DFT results

Measurements on Mg(OH)2 (P-3m1) find a formation enthalpy of -924.2 kJ/mol, or -1.916 eV/atom (298 K, crystalline). At the BEEF-vdW, with its ensemble's spread level, brucite magnesium hydroxide (P-3m1, trigonal) shows a formation enthalpy of -1.73 eV atom⁻¹. When ZrS3 (P21/m) is measured, the smallest direct gap is 2.57 eV (ZrSe3 type, single crystal, E perpendicular to b, optical absorption). At the PBE0 level, monoclinic zirconium trisulfide (ZrS$_{3}$) (P2$_{1}$/m, monoclinic) shows a theoretical smallest direct gap of 2.70 eV.